DFT results

## Rh(hfac)(CO)2 adsorbed on Rh(111) precovered with 23.5 B per nm², 1.57 nm² cell, hfac: hexafluoroacetylacetonate
rev-vdW-DF2 results
remark: the surface itself rearranges; the layer has a lower arrangement that the search missed; the search may have missed a lower arrangement of the layer
closest Rh(ads)–B(surf) contact: 2.09 Å
closest C(ads)–B(surf) contact: 1.56 Å
closest O(ads)–B(surf) contact: 1.40 Å
longest Rh-C bond length in the adsorbate: 2.01 Å
longest C-O bond length in the adsorbate: 1.46 Å
Rh–O bond distance in the adsorbate: 2.19 Å